When MgGeO2 (P4mm, No. 99) (P = 1 GPa) is calculated with HSE06@PBE, the calculated smallest direct gap is 2.532 eV.

We ran WC on SnTiSi2O8 (P3, No. 143) and found that its calculated smallest direct gap is 3.543 eV.